Computed values

According to B2GP-PLYP-D3(BJ)//ωB97X-D3(BJ), gaseous TaI3 (name: tantalum triiodide) (remark: the singlet is spin-contaminated, so the true gap may differ much; a ground state's spin is unsure) has an E(singlet) − E(triplet) of 0.13 eV. According to ωB97M-V//ωB97X-D3(BJ), gaseous IrF5 (name: iridium pentafluoride) (remark: the singlet is spin-contaminated, so the true gap is probably about twice this) has an E(singlet) − E(triplet) of 0.28 eV. At the r2SCAN-D4//ωB97X-D3(BJ) level, gaseous HO2⁺ (triplet, cation of: hydroperoxyl radical) (remark: the singlet is spin-contaminated, so the true gap may differ much) shows an E(singlet) − E(triplet) of 0.32 eV. According to B2GP-PLYP-D3(BJ)//ωB97X-D3(BJ), gaseous TiCl3(NH3)⁻ (triplet, anion of: amminetrichlorotitanium) (remark: the singlet is spin-contaminated, so the true gap is probably about twice this) has an E(singlet) − E(triplet) of 0.45 eV. At the B2GP-PLYP-D3(BJ)//ωB97X-D3(BJ) level, gaseous CuFCl⁺ (triplet, cation of: chlorofluorocopper) (remark: the singlet is spin-contaminated, so the true gap is probably about twice this; a ground state's spin is unsure) shows an E(singlet) − E(triplet) of 0.02 eV. According to r2SCAN-D4//ωB97X-D3(BJ), gaseous TeH⁺ (triplet, cation of: tellurium monohydride) (remark: the singlet is spin-contaminated, so the true gap is probably about twice this) has an E(singlet) − E(triplet) of 0.37 eV. At the r2SCAN-D4//ωB97X-D3(BJ) level, gaseous TiCpF (name: (cyclopentadienyl)fluorotitanium) (remark: the singlet is spin-contaminated, so the true gap is probably about twice this) shows an E(singlet) − E(triplet) of 0.30 eV. At the r2SCAN-D4//ωB97X-D3(BJ) level, gaseous Mo(NtBu)(NMe2)⁺ (triplet, cation of: (tert-butylimido)(dimethylamido)molybdenum) (remark: the singlet is spin-contaminated, so the true gap may differ much; a ground state's spin is unsure) shows an E(singlet) − E(triplet) of 0.28 eV. According to r2SCAN-D4//ωB97X-D3(BJ), gaseous MoHCl2⁺ (triplet, cation of: dichlorohydridomolybdenum) (remark: the singlet is spin-contaminated, so the true gap is probably about twice this) has an E(singlet) − E(triplet) of 0.26 eV. According to ωB97M-V//ωB97X-D3(BJ), gaseous WCpH (name: (cyclopentadienyl)hydridotungsten) (remark: the singlet is spin-contaminated, so the true gap is probably about twice this) has an E(singlet) − E(triplet) of 0.10 eV. According to B2GP-PLYP-D3(BJ)//ωB97X-D3(BJ), gaseous Co(SiH3)(CO)2 (name: dicarbonyl(silyl)cobalt) (remark: a ground state's spin is unsure) has an E(singlet) − E(triplet) of -0.77 eV. According to ωB97M-V//ωB97X-D3(BJ), gaseous Ru(dmpd)⁻ (triplet, anion of: (2,4-dimethylpentadienyl)ruthenium) (remark: the singlet is spin-contaminated, so the true gap is probably about twice this) has an E(singlet) − E(triplet) of 0.25 eV.